Calculated properties

## Sn4GeSi7 [Cm]
PBEsol results
E_f: 0.16 eV per atom

## Mg3ZnO4 [P4/mmm]
revPBE+D3 results
remark: doubtful: it includes the strain energy of another functional's geometry
E_f: -2.33 eV per atom

## rhombohedral HgZnS2 [R-3m]
SevenNet-0 (machine-learned potential) results
E_f: -0.20 eV per atom

## cubic Pd3Al [Pm-3m]
SevenNet-l3i5 (machine-learned potential) results
E_f: -0.62 eV per atom